HSE06 + spin-orbit coupling run on ZnS1−xSex (x = 0.8125)/ZnxMg1−xS (x = 0.4375) interface, coherently strained to (110)-oriented Zn0.4375Mg0.5625S finished: CBO (Zn0.4375Mg0.5625S relative to ZnS0.1875Se0.8125) = 0.276 eV, VBO (ZnS0.1875Se0.8125 relative to Zn0.4375Mg0.5625S) = 1.18 eV, computed band gap of ZnS0.1875Se0.8125 = 2.48 eV, computed band gap of Zn0.4375Mg0.5625S = 3.94 eV
HSE06 + spin-orbit coupling run on Si1−xSnx (x = 0.125)/Si1−xGex (x = 0.25) interface, coherently strained to (001)-oriented Si finished: CBO (Si0.75Ge0.25 relative to Si0.875Sn0.125) = 0.109 eV, VBO (Si0.875Sn0.125 relative to Si0.75Ge0.25) = 0.227 eV, computed band gap of Si0.875Sn0.125 = 0.600 eV, computed band gap of Si0.75Ge0.25 = 0.935 eV
HSE06 + spin-orbit coupling run on MgSe1−xTex (x = 0.6875)/MgTe interface, coherently strained to (001)-oriented MgSe0.3125Te0.6875 finished: CBO (MgTe relative to MgSe0.3125Te0.6875) = 0.364 eV, VBO (MgSe0.3125Te0.6875 relative to MgTe) = -0.151 eV, computed band gap of MgSe0.3125Te0.6875 = 2.81 eV, computed band gap of MgTe = 3.02 eV
HSE06 + spin-orbit coupling run on InxGa1−xP (x = 0.625)/In0.875Ga0.125As0.125P0.875 interface, coherently strained to (001)-oriented AlP0.4375Sb0.5625 finished: CBO (In0.875Ga0.125As0.125P0.875 relative to In0.625Ga0.375P) = -0.160 eV, VBO (In0.625Ga0.375P relative to In0.875Ga0.125As0.125P0.875) = 0.0432 eV, computed band gap of In0.625Ga0.375P = 1.40 eV, computed band gap of In0.875Ga0.125As0.125P0.875 = 1.28 eV
HSE06 + spin-orbit coupling run on Si0.96875Sn0.03125/Si0.625Ge0.375 on Si(001) finished: CBO (Si0.625Ge0.375 relative to Si0.96875Sn0.03125) = 0.138 eV, VBO (Si0.96875Sn0.03125 relative to Si0.625Ge0.375) = -0.252 eV, computed band gap of Si0.96875Sn0.03125 = 0.971 eV, computed band gap of Si0.625Ge0.375 = 0.856 eV
HSE06 + spin-orbit coupling run on Zn0.625Cd0.375S0.5625Se0.4375/In0.125Al0.875As0.6875P0.3125 interface, coherently strained to (110)-oriented Ge (remark: this method failed a lab check: barrier for electrons) finished: CBO (In0.125Al0.875As0.6875P0.3125 relative to Zn0.625Cd0.375S0.5625Se0.4375) = 0.401 eV
HSE06 + spin-orbit coupling run on In0.625Al0.375As0.9375Sb0.0625/InxGa1−xAs (x = 0.75) interface, coherently strained to (110)-oriented InAs0.9375Sb0.0625 finished: CBO (In0.75Ga0.25As relative to In0.625Al0.375As0.9375Sb0.0625) = -0.404 eV, VBO (In0.625Al0.375As0.9375Sb0.0625 relative to In0.75Ga0.25As) = -0.101 eV, computed band gap of In0.625Al0.375As0.9375Sb0.0625 = 0.611 eV, computed band gap of In0.75Ga0.25As = 0.106 eV
HSE06 + spin-orbit coupling run on Si1−xGex (x = 0.21875)/Si1−xGex (x = 0.8125) interface, coherently strained to (001)-oriented Si0.78125Ge0.21875 finished: CBO (Si0.1875Ge0.8125 relative to Si0.78125Ge0.21875) = 0.259 eV, VBO (Si0.78125Ge0.21875 relative to Si0.1875Ge0.8125) = -0.619 eV, computed band gap of Si0.78125Ge0.21875 = 1.04 eV, computed band gap of Si0.1875Ge0.8125 = 0.678 eV
HSE06 + spin-orbit coupling run on In0.25Al0.375Ga0.375As/InxGa1−xAs (x = 0.3125) interface, coherently strained to (110)-oriented Al0.0625Ga0.9375As finished: CBO (In0.3125Ga0.6875As relative to In0.25Al0.375Ga0.375As) = -0.399 eV, VBO (In0.25Al0.375Ga0.375As relative to In0.3125Ga0.6875As) = -0.231 eV, computed band gap of In0.25Al0.375Ga0.375As = 1.53 eV, computed band gap of In0.3125Ga0.6875As = 0.902 eV
HSE06 + spin-orbit coupling run on InxAl1−xP (x = 0.75)/InxGa1−xP (x = 0.75) interface, coherently strained to (001)-oriented AlP0.5625Sb0.4375 finished: CBO (In0.75Ga0.25P relative to In0.75Al0.25P) = -0.286 eV, VBO (In0.75Al0.25P relative to In0.75Ga0.25P) = -0.113 eV, computed band gap of In0.75Al0.25P = 1.97 eV, computed band gap of In0.75Ga0.25P = 1.57 eV
HSE06 + spin-orbit coupling run on Si1−xGex (x = 0.375)/Si0.3125Ge0.59375Sn0.09375 interface, coherently strained to (110)-oriented Ge finished: CBO (Si0.3125Ge0.59375Sn0.09375 relative to Si0.625Ge0.375) = 0.206 eV, VBO (Si0.625Ge0.375 relative to Si0.3125Ge0.59375Sn0.09375) = -0.264 eV, computed band gap of Si0.625Ge0.375 = 0.867 eV, computed band gap of Si0.3125Ge0.59375Sn0.09375 = 0.810 eV
HSE06 + spin-orbit coupling run on In0.5625Ga0.4375As0.1875P0.8125/In0.4375Al0.3125Ga0.25As interface, coherently strained to (001)-oriented InP finished: CBO (In0.4375Al0.3125Ga0.25As relative to In0.5625Ga0.4375As0.1875P0.8125) = -0.0445 eV, VBO (In0.5625Ga0.4375As0.1875P0.8125 relative to In0.4375Al0.3125Ga0.25As) = -0.0758 eV, computed band gap of In0.5625Ga0.4375As0.1875P0.8125 = 1.21 eV, computed band gap of In0.4375Al0.3125Ga0.25As = 1.09 eV
HSE06 + spin-orbit coupling run on Al0.9375Ga0.0625As/Si0.03125Ge0.96875 on Ge(110) (remark: this method failed a lab check: barrier for electrons) finished: CBO (Si0.03125Ge0.96875 relative to Al0.9375Ga0.0625As) = -0.0451 eV
HSE06 + spin-orbit coupling run on AlxGa1−xP (x = 0.4375)/AlxGa1−xP (x = 0.3125) interface, coherently strained to (001)-oriented AlP finished: CBO (Al0.3125Ga0.6875P relative to Al0.4375Ga0.5625P) = 0.0637 eV, VBO (Al0.4375Ga0.5625P relative to Al0.3125Ga0.6875P) = -0.0742 eV, computed band gap of Al0.4375Ga0.5625P = 2.21 eV, computed band gap of Al0.3125Ga0.6875P = 2.19 eV
a dielectric-dependent hybrid + spin-orbit coupling run on β-AlxIn1−xGaO3 (x = 0.75)/β-(AlxGa1−x)2O3 (x = 0.25) interface, coherently strained to (010)-oriented β-Al0.5Ga1.5O3 finished: CBO (β-Al0.5Ga1.5O3 relative to β-Al0.75In0.25GaO3) = -0.0240 eV, computed band gap of β-Al0.75In0.25GaO3 = 5.61 eV, computed band gap of β-Al0.5Ga1.5O3 = 5.58 eV
HSE06 + spin-orbit coupling run on In0.0625Al0.9375As0.5625Sb0.4375/InP interface, coherently strained to (001)-oriented InP finished: CBO (InP relative to In0.0625Al0.9375As0.5625Sb0.4375) = -0.613 eV, VBO (In0.0625Al0.9375As0.5625Sb0.4375 relative to InP) = 0.464 eV, computed band gap of In0.0625Al0.9375As0.5625Sb0.4375 = 1.53 eV, computed band gap of InP = 1.38 eV
HSE06 + spin-orbit coupling run on Hg0.25Cd0.6875Mg0.0625Te/InP1−xSbx (x = 0.875) interface, coherently strained to (110)-oriented InSb (remark: a layer has next to no gap; this method failed a lab check: barrier for electrons) finished: CBO (InP0.125Sb0.875 relative to Hg0.25Cd0.6875Mg0.0625Te) = -0.456 eV
HSE06 + spin-orbit coupling run on Ge/Si0.1875Ge0.6875Sn0.125 interface, coherently strained to (001)-oriented Ge finished: CBO (Si0.1875Ge0.6875Sn0.125 relative to Ge) = 0.0254 eV, VBO (Ge relative to Si0.1875Ge0.6875Sn0.125) = -0.0771 eV, computed band gap of Ge = 0.716 eV, computed band gap of Si0.1875Ge0.6875Sn0.125 = 0.664 eV
HSE06 + spin-orbit coupling run on MgS0.4375Se0.4375Te0.125/Hg0.5625Zn0.4375S0.8125Te0.1875 interface, coherently strained to (001)-oriented InP finished: CBO (Hg0.5625Zn0.4375S0.8125Te0.1875 relative to MgS0.4375Se0.4375Te0.125) = -1.59 eV, VBO (MgS0.4375Se0.4375Te0.125 relative to Hg0.5625Zn0.4375S0.8125Te0.1875) = -0.659 eV, computed band gap of MgS0.4375Se0.4375Te0.125 = 3.21 eV, computed band gap of Hg0.5625Zn0.4375S0.8125Te0.1875 = 0.953 eV
a dielectric-dependent hybrid + spin-orbit coupling run on La0.5Y0.5Al0.5In0.5O3/Ba0.5Sr0.5TiO3 on NdGaO3(001) (remark: this method failed a lab check: barrier for electrons) finished: CBO (Ba0.5Sr0.5TiO3 relative to La0.5Y0.5Al0.5In0.5O3) = -2.63 eV
HSE06 + spin-orbit coupling run on ZnxCd1−xSe (x = 0.5)/HgxZn1−xSe (x = 0.5) interface, coherently strained to (001)-oriented InP finished: CBO (Hg0.5Zn0.5Se relative to Zn0.5Cd0.5Se) = -0.621 eV, VBO (Zn0.5Cd0.5Se relative to Hg0.5Zn0.5Se) = -0.285 eV, computed band gap of Zn0.5Cd0.5Se = 1.75 eV, computed band gap of Hg0.5Zn0.5Se = 0.845 eV
HSE06 + spin-orbit coupling run on Si/Si1−xSnx (x = 0.09375) interface, coherently strained to (001)-oriented Si0.6875Ge0.3125 finished: CBO (Si0.90625Sn0.09375 relative to Si) = 0.171 eV, computed band gap of Si = 0.918 eV, computed band gap of Si0.90625Sn0.09375 = 0.850 eV
HSE06 + spin-orbit coupling run on CdS1−xTex (x = 0.25)/InxGa1−xAs (x = 0.5) interface, coherently strained to (110)-oriented InP (remark: this method failed a lab check: barrier for electrons) finished: CBO (In0.5Ga0.5As relative to CdS0.75Te0.25) = -0.0944 eV
HSE06 + spin-orbit coupling run on Si1−xGex (x = 0.46875)/Si0.1875Ge0.78125Sn0.03125 interface, coherently strained to (001)-oriented Si finished: CBO (Si0.1875Ge0.78125Sn0.03125 relative to Si0.53125Ge0.46875) = 0.108 eV, VBO (Si0.53125Ge0.46875 relative to Si0.1875Ge0.78125Sn0.03125) = -0.438 eV, computed band gap of Si0.53125Ge0.46875 = 0.799 eV, computed band gap of Si0.1875Ge0.78125Sn0.03125 = 0.470 eV